First-principles data

Ba1 Ga4 Pd2 Rh1 in #166, neutral Baᵢ, cell size N_atoms = 32
functional: PBEsol
average DOS within approximately ±0.4 eV of the Fermi level: 0.416 states/eV per atom

Ir2 Pt1 Rh1 in #123
functional: WC
average DOS within approximately ±0.4 eV of the Fermi level: 1.311 states/eV per atom

Bi5 La3 Ti1 in #193, K_{La}, site fraction 1/12
functional: HSE12
remark: doubtful
average DOS within approximately ±0.4 eV of the Fermi level: 0.279 states/eV per atom

Co4 Fe1 Hf1 in #216, Au_{Co}, site fraction 1/16
functional: HSE06
remark: doubtful: the cells may be in different spin or electronic states, so their differences needn't come from the stated change
average DOS within approximately ±0.4 eV of the Fermi level: 0.359 states/eV per atom
spin polarisation in the vicinity of the Fermi level: -2.48 %
net spin magnetization integrated over the cell: 38.88 μB

ScRh6P4 in P-6, Ag substituting for Rh (11-fold site), 1 in 18
functional: HSE06
average DOS within approximately ±0.4 eV of the Fermi level: 0.300 states/eV per atom

CrPd5P in P4/mmm
functional: vdW-DF2
average DOS within approximately ±0.4 eV of the Fermi level: 0.802 states/eV per atom
spin polarisation in the vicinity of the Fermi level: 63.98 %
largest on-site spin moment: 3.395 μB

A15 trivanadium silicide in #223, Cr_{V}, 8.33% Cr-doped
functional: r²SCAN+rVV10
remark: doubtful: the cells may differ in a second way, such as a distortion that only some of them made, so their differences needn't come from the stated change
average DOS within approximately ±0.4 eV of the Fermi level: 1.106 states/eV per atom

Al1 C1 Nb1 Ti1 in #164, neutral V_{Nb}, cell size N_atoms = 32
functional: PBEsol
average DOS within approximately ±0.4 eV of the Fermi level: 0.426 states/eV per atom

Mg5NiRh5P in C2/m, middle pair
functional: PBEsol
average DOS within approximately ±0.4 eV of the Fermi level: 0.326 states/eV per atom
E_int of the pair (< 0 for attraction): -0.016 eV

Co1 Ge1 Sn1 in #216
functional: optPBE-vdW
average DOS within approximately ±0.4 eV of the Fermi level: 0.654 states/eV per atom

NbMoS2Se2 in P3m1
functional: GFN1-xTB (tight binding)
remark: doubtful: it relaxed to a cell whose proportions differ from the given one's by over 8%
average DOS within approximately ±0.4 eV of the Fermi level: 0.520 states/eV per atom

In3 Pd12 W1 in #123, neutral V_{Pd} (site 5 of 5), cell size N_atoms = 32
functional: PBEsol
average DOS within approximately ±0.4 eV of the Fermi level: 0.512 states/eV per atom